Compound; Case; Method; Remark; Result
amorphous SiO2 with 4.1 OH/nm²; "reaction O-H* + HfI4 → O-HfI3* + HI at a full inhibitor layer of butylphosphonic acid (bound by BuPO3H2 + OH* → PC4H10O3* + H2O; 3.4 per nm²), less one molecule per cell,, 1.45 nm² cell, gas at 10 Pa"; transition-state theory on rev-vdW-DF2//r2SCAN+rVV10; "not checked against measurements; an unconfirmed saddle; one patch of a glass that a learned potential made; the separated products may be too high; the slab has a lower form; with estimated vibrations"; "log10 of the net turnover frequency in s⁻¹ at 150 °C, neglecting competing reactions -3.8; log10 of the net turnover frequency in s⁻¹ at 250 °C, neglecting competing reactions -0.4; log10 of the net turnover frequency in s⁻¹ at 350 °C, neglecting competing reactions 1.8"
clean (110) facet of W; "reaction HfCp(NMe2)3 → C11H22HfN3* + H* (by C-H scission; HfCp(NMe2)3 = (cyclopentadienyl)tris(dimethylamido)hafnium) at a full inhibitor layer of ethanethiol (bound by EtSH → C2H5S* + ½ H2; 6.1 per nm²), 1.48 nm² cell, gas at 10 Pa"; transition-state theory on rev-vdW-DF2//r2SCAN+rVV10; "not checked against measurements; a product has no bond to the surface, and might desorb; an unconfirmed saddle; with estimated vibrations"; "log10 of the net turnover frequency in s⁻¹ at 150 °C, neglecting competing reactions -36.2; log10 of the net turnover frequency in s⁻¹ at 250 °C, neglecting competing reactions -30.6; log10 of the net turnover frequency in s⁻¹ at 350 °C, neglecting competing reactions -26.8"
amorphous HfO2 with 6.7 OH/nm²; "reaction [C6H6N]* + MoCl5 → Cl* + [C6H6N]MoCl4 at a full inhibitor layer of aniline (bound by aniline + OH* → C6H6N* + H2O; 4.2 per nm²), less one molecule per cell,, 1.19 nm² cell, gas at 10 Pa"; transition-state theory on optB88-vdW//r2SCAN+rVV10; "not checked against measurements; in the adsorbed product the ligand only bridges to the surface; one patch of a glass that a learned potential made; with estimated vibrations"; "log10 of the net turnover frequency in s⁻¹ at 250 °C, neglecting competing reactions 4.1; log10 of the net turnover frequency in s⁻¹ at 400 °C, neglecting competing reactions 3.8; log10 of the net turnover frequency in s⁻¹ at 550 °C, neglecting competing reactions 3.1"
amorphous Al2O3 with 7.2 OH/nm²; reaction SiMe3Cl → SiC3H9* + Cl* (SiMe3Cl = chlorotrimethylsilane), 1.11 nm² cell, gas at 10 Pa; transition-state theory on ωB97M-V//r2SCAN+rVV10; "r2SCAN+rVV10 missed its lab check on sticking probabilities; one patch of a glass that a learned potential made; the product can fall back, so it assumes a further step that takes 1 s; the slab has a lower form; with estimated vibrations"; "log10 of the net turnover frequency in s⁻¹ at 150 °C, neglecting competing reactions -4.4; log10 of the net turnover frequency in s⁻¹ at 250 °C, neglecting competing reactions -6.3; log10 of the net turnover frequency in s⁻¹ at 350 °C, neglecting competing reactions -7.6; log10 of the net turnover frequency in s⁻¹ at 450 °C, neglecting competing reactions -8.6"
a-Si3N4 with 4.3 NH2/nm² and 4.3 NH/nm²; "reaction N-H* + HfCp(OMe)3 → N-Hf(C5H5)(OMe)2* + MeOH (HfCp(OMe)3 = (cyclopentadienyl)trimethoxohafnium) at a full inhibitor layer of acetylacetone (enol) (bound by Hacac + NH2* → C5H7O2* + NH3; 3.4 per nm²), less one molecule per cell,, 1.16 nm² cell, gas at 10 Pa"; transition-state theory on rev-vdW-DF2//r2SCAN+rVV10; "not checked against measurements; its edge-sharing tetrahedra may be unusually reactive; one patch of a glass that a learned potential made; the slab has a lower form; with estimated vibrations"; "log10 of the net turnover frequency in s⁻¹ at 150 °C, neglecting competing reactions -19.9; log10 of the net turnover frequency in s⁻¹ at 250 °C, neglecting competing reactions -17.3; log10 of the net turnover frequency in s⁻¹ at 350 °C, neglecting competing reactions -15.4"
bare Ru(0001); "reaction [CH2O3S]H* + RuO4 → [CH2O3S]ORuO2(OH)* at a full inhibitor layer of methanesulfonic acid (bound by MeSO3H → CH3SO3* + ½ H2; 5.7 per nm²), 1.57 nm² cell, gas at 10 Pa"; transition-state theory on r2SCAN+rVV10; "not checked against measurements; each molecule is taken to wait as the bound ion; the adsorbed precursor is ionized, so this holds only at about one per cell; with estimated vibrations"; "log10 of the net turnover frequency in s⁻¹ at 150 °C, neglecting competing reactions -4.0; log10 of the net turnover frequency in s⁻¹ at 250 °C, neglecting competing reactions -1.1; log10 of the net turnover frequency in s⁻¹ at 350 °C, neglecting competing reactions 0.8"
TiN (100), bare; "reaction [C6H6N]* + HfCl4 → Cl* + [C6H6N]HfCl3 at a full inhibitor layer of aniline (bound by aniline → C6H6N* + ½ H2; 4.5 per nm²), 1.78 nm² cell, gas at 10 Pa"; transition-state theory on rev-vdW-DF2//r2SCAN+rVV10; "not checked against measurements; from a constrained structure, not a true saddle; in the adsorbed product the ligand only bridges to the surface; other bonds change too; the constraint may raise the top; with estimated vibrations"; "log10 of the net turnover frequency in s⁻¹ at 150 °C, neglecting competing reactions -18.6; log10 of the net turnover frequency in s⁻¹ at 250 °C, neglecting competing reactions -15.2; log10 of the net turnover frequency in s⁻¹ at 350 °C, neglecting competing reactions -12.9"
clean (111) facet of Cu; "reaction Hf(NMe2)4 → C8H23HfN4* + H* (by C-H scission; Hf(NMe2)4 = tetrakis(dimethylamido)hafnium) at a full inhibitor layer of pyrrole (bound by pyrrole → C4H4N* + ½ H2; 4.0 per nm²), 1.48 nm² cell, gas at 10 Pa"; transition-state theory on r2SCAN+rVV10; "not checked against measurements; assumes that the H is carried off; the inhibitors move aside, over an unknown barrier; with estimated vibrations"; "log10 of the net turnover frequency in s⁻¹ at 150 °C, neglecting competing reactions -7.5; log10 of the net turnover frequency in s⁻¹ at 250 °C, neglecting competing reactions -7.1; log10 of the net turnover frequency in s⁻¹ at 350 °C, neglecting competing reactions -6.8"
clean (110) facet of Mo; "reaction MoO2(acac)2 → C10H13MoO6* + H* (by C-H scission; MoO2(acac)2 = bis(acetylacetonato)dioxomolybdenum), 1.54 nm² cell, gas at 10 Pa"; transition-state theory on r2SCAN+rVV10; "this method missed its lab check on sticking probabilities; other bonds change too; the adsorbed molecule has a nearly broken bond"; "log10 of the net turnover frequency in s⁻¹ at 150 °C, neglecting competing reactions 4.2; log10 of the net turnover frequency in s⁻¹ at 250 °C, neglecting competing reactions 4.1; log10 of the net turnover frequency in s⁻¹ at 350 °C, neglecting competing reactions 4.1; log10 of the net turnover frequency in s⁻¹ at 450 °C, neglecting competing reactions 4.0"